1. YTi2Ir3 [P4/mmm, #123]: r2SCAN formation energy -0.94 eV per atom